Computed values

1. molybdenum: PBEsol elastic constant C44 105.7 GPa [measured: C44 = 109 GPa (single crystal, 293 K)]
2. indium aluminum gallium nitride (In3AlGa2N6) (P31m): PBEsol lattice parameter a 5.781 Å, c 5.481 Å, calculated density 6.227 g/cm3, mean nearest-neighbour distance 1.969 Å
3. B3C3Ce (R3m), +3% (0001) biaxial strain: PBEsol net magnetic moment μ 0.04 μB per atom
4. intermetallic TiMoPt3Co3 (P-4m2), with the lattice vectors of TiMoRu3Co3: revTPSS net magnetic moment μ 0.18 μB per atom
5. 1T-hafnium disulphide, -1.5% (0001) biaxial strain: LDA energy relative to the unstrained structure 5.378 meV atom⁻¹, half-trace of the in-plane stress tensor (compression negative) -2.848 GPa
6. Ni (Fm-3m): PW91 net magnetic moment μ 0.61 μB per atom [measured: saturation moment per atom = 0.616 μB (extrapolated to 0 K)]
7. GePt2SiTi2 (R3m), +0.8% (0001) biaxial strain: optB88-vdW (remark: doubtful: it includes the strain energy of another functional's geometry) energy relative to the unstrained structure 1.613 meV atom⁻¹
8. TaSi3C3Sn (P3m1): PBEsol calculated density 6.353 g/cm3, mean nearest-neighbour distance 1.996 Å, lattice parameter a 3.155 Å, c 12.73 Å, mean Ta-site bond distance (CN = 4) 2.661 Å
9. monoclinic silver(I) carbonate, under +2.4% shear between [100] and [010]: PBE CBM effective mass 0.74 m_e
10. intermetallic WCo7 (Pmm2), +1.5% (100) biaxial strain: PBE maximum first-shell bond length around cobalt 2.670 Å, out-of-plane strain ε⊥ for the (100) orientation -1.166 %
11. sodium palladium carbide (Na2PdC2) (P-3m1), at a pressure of 10 GPa: BLYP CBM effective mass 0.21 m_e
12. barium indium tantalate (P4/mmm), -1% (110) biaxial strain: PET-OMat-S (machine-learned potential) energy relative to the unstrained structure 2.400 meV atom⁻¹, half-trace of the in-plane stress tensor (compression negative) -2.622 GPa